DFT results

We ran LAK on YSc2AlN4 [Pm] and found that its hole mass (harmonic mean over directions) is 0.568 m_e.

We ran GGA-PBEsol on SnGeSiO6 [P2] (remark: doubtful) and found that its hole mass (harmonic mean over directions) is 2.673 m_e.